Calculated properties

1. SiHfO4(100) slab in P4/nbm, 10.1 Å thin film: r²SCAN EA 3.37 eV
2. SnSSe, neutral Se-on-Sn antisite defect in a sheet, 36-atom simulation cell, biaxially strained in-plane by +2.4%: PBEsol (remark: doubtful) EA 5.14 eV